Simulation summary

[r²SCAN] Th3Ge2 (#127) (remark: without LO-TO splitting): maximum zone-center phonon frequency (no LO-TO splitting) = 172 cm⁻¹
[r2SCAN+U] Mn2V3O8 (#12), at 600 K: 50% thermal conductivity accumulation frequency = 69 cm⁻¹, 90% thermal conductivity accumulation frequency = 254 cm⁻¹
[r2SCAN+rVV10] Ba2Ag2ThSe5 (#12), at 300 K: v_median of heat carriers along the axis of largest κ = 1.3 km s⁻¹, median heat-carrier lifetime in the most thermally conductive direction = 8.2 ps
[r²SCAN] TiP2S6 (#43): phonon cut-off frequency ν_max = 619 cm⁻¹, centroid of the phonon DOS = 277 cm⁻¹, Debye temperature ΘD based on the mean phonon frequency ⟨ω⟩ = 532 K, width of the largest phonon bandgap = 83 cm⁻¹, vibrational zero-point energy = 51.6 meV atom⁻¹, gravimetric heat capacity at constant volume (298 K) = 0.621 J/g·K
[HSE06 + spin-orbit coupling] BN (#42), holes: Seebeck coefficient (1e+18 cm⁻³ doping, 300 K) = 552 μV/K, Seebeck coefficient (1e+19 cm⁻³ doping, 300 K) = 355 μV/K, Seebeck coefficient (1e+20 cm⁻³ doping, 300 K) = 171 μV/K, Seebeck coefficient (1e+21 cm⁻³ doping, 300 K) = 53 μV/K
[r2SCAN+rVV10 and r2SCAN] Ag2SiSe3 (#36) (remark: signs depend on the cell's orientation): e15 coefficient = -0.15 C/m2, e24 coefficient = -0.17 C/m2, e31 coefficient = -0.25 C/m2, e32 coefficient = -0.16 C/m2, e33 coefficient = -0.16 C/m2
[r²SCAN] Ag3PSe4 (#31): Fröhlich coupling constant α for electrons = 0.446, stabilisation energy of the electron polaron = 7.0 meV, electron polaron mass = 0.20 m_0, hole–LO-phonon Fröhlich coupling αh = 1.18, hole-polaron binding energy Eb = 19 meV, hole-polaron mass m_pol = 1.4 m_0
[r²SCAN] Pd (#225), at 600 K (remark: metallic, and in good metals electrons carry most of the heat; by r2SCAN, their part is 77 W/(m K) at 300 K; the lattice part leaves out scattering by electrons, so may be too high): phonon thermal conductivity = 6.0 W m-1 K-1, κ_lat without phonon-isotope scattering = 6.1 W m-1 K-1, lattice contribution to the thermal conductivity with 100 nm grains = 5.3 W m-1 K-1, lattice component of thermal diffusivity = 2.2 mm²/s, CV per unit volume = 2.74 MJ/(m³ K), heat-capacity-weighted anharmonic phonon linewidth as a percentage of frequency = 3.2